Calculated properties

Task: estimate the HSE06+D3(BJ) result for the neutral point defect V(Li) in trigonal Li2HfBr6 (P-31m) (27-atom cell).
Answer: theoretical widest DOS gap near the Fermi level EF 4.023 eV, theoretical HOMO-LUMO energy gap ΔEHL 0.000 eV, total magnetic moment per cell 1 μ_B and maximum atom-resolved spin moment 0.120 μ_B